Calculated properties

Mg2Se2Te3Zn3 (R3m) by PET-MAD-S 1.6 (machine-learned potential) -> G_Hill 20.31 GPa, Hill Young's modulus EH 53.06 GPa, C11 77.77 GPa, C12 30.46 GPa, C13 26.72 GPa, C33 86.89 GPa
HfW2O8 (P-3m1), -1.6% biaxial strain in the (0001) plane by r²SCAN+D3(BJ) (remark: without LO-TO splitting) -> highest optical phonon frequency at Γ 1075 cm-1
Cd2SeTe3Zn2 (Amm2) by hybrid DFT (HSE06) -> computed minimum direct band gap 1.377 eV
antifluorite Li2O, +2.4% uniaxial strain along [110] by PBE0 -> computed E_gap 7.29 eV [experiment: unstrained Li2O (Fm-3m): band gap 8.0 eV (single crystal)]
AsCsNa2 (Fm-3m) by DFT (PBEsol) -> C44 1.82 GPa, νH 0.388
NaCdI3 (C2/m) by HSE06+D3(BJ) (remark: without LO-TO splitting) -> highest optical phonon frequency at Γ 176 cm-1
SrPbSSe (R3m) by DFT (PBEsol) -> ρ 6.054 g/cm^3, average nearest-neighbor distance 3.000 angstrom, a-axis lattice constant 4.280 angstrom, unit-cell edge length c 21.05 angstrom, mean distance d_avg of the 6 nearest atoms from the Sr site 3.027 angstrom
S5SeSn3 (P3m1), on the lattice of V3S5Se by rVV10 -> lowest zone-center optical phonon frequency (negative if imaginary) 25.38 cm-1
Ga2Te3 (C2/m) by r²SCAN+D3(BJ) -> V/N 31.6 Å3/atom
Ca4F4STe (C2/m), on the lattice of Ca4SeSF4 by HISS -> computed minimum direct band gap 3.522 eV
Li3S3SbSe (Cm) by vdW-DF3-opt2 -> V/N 22.3 Å3/atom
SrMgZn2H8 (Cmmm) by hybrid DFT (HSE06) -> ρ 3.106 g/cm^3, average nearest-neighbor distance 1.869 angstrom, a-axis lattice constant 5.862 angstrom, b 6.816 angstrom, unit-cell edge length c 6.711 angstrom, mean nearest-neighbour (NN) distance of hydrogen for a coordination number of 2 1.927 angstrom